Calculated properties

Compound	Space group	Functional	Result
Ba2NbMoN5	Cmc21	DFT (r2SCAN)	density of states effective mass for electrons 3.4 m_e; conduction-band effective DOS at room temperature 1.6e+20 cm⁻³; CB1–CB2 separation 0.00 eV; effective hole mass 2.2 m_e; mh* (DOS) 3.7 m_e; 300 K effective density of valence-band states NV 1.8e+20 cm⁻³
Mg2Zn3Ga8 intermetallic	No. 12	DFT (r2SCAN)	average Bader volume of Mg 7.1 Å^3; average Bader volume of Zn 17.9 Å^3; average Bader volume of Ga 21.4 Å^3
barium rhodium hydride (BaRhH3)	No. 20	DFT (r2SCAN)	effective electron mass in the a direction 0.18 m_e; me*[001] 0.42 m_e; electron effective mass along b 2.7 m_e
LaB2C	No. 166	DFT (r2SCAN)	interband contribution to ε2 at 0.5 eV 19; interband contribution to ε2 at 0.75 eV 18; interband contribution to ε2 at 1 eV 11; interband contribution to ε2 at 1.25 eV 9.9; interband contribution to ε2 at 1.5 eV 11; interband contribution to ε2 at 2 eV 11
CuNiP2O7	No. 5	r²SCAN+U	K/G 2.28; longitudinal wave velocity 7.07 km s⁻¹; shear sound velocity 3.72 km s⁻¹; mean acoustic wave velocity 4.16 km s⁻¹; characteristic Debye temperature Θ 563 K; minimum phonon thermal conductivity 1.7 W/mK
strontium copper silicide (SrCu4Si)	No. 65	DFT (r2SCAN)	spectral width of the hyperbolic regime 0.00 eV; mean imaginary dielectric constant ε₂ due to interband transitions at wavelengths of 800 to 2500 nm 29
Sr3Cu2Sc2O5S2	No. 139	DFT (r2SCAN)	band-gap shift per unit pressure 76.3 meV/GPa; calculated volume deformation potential of the band gap aV -7.29 eV; calculated rate of change of the minimum vertical gap with the natural logarithm of volume -7.29 eV; bulk modulus B 95.6 GPa
gold indium antimonide (Au8In2Sb)	No. 12	DFT (r2SCAN)	electric field gradient Vzz at In 15.7 ×10²¹ V/m²; (Vxx − Vyy)/Vzz at the In site 0.15; unsigned quadrupole coupling constant (QCC) of In 294 MHz; maximum indium nuclear quadrupole resonance (NQR) frequency 48.8 MHz; electric field gradient Vzz at Sb -15.6 ×10²¹ V/m²; (Vxx − Vyy)/Vzz at the Sb site 0.52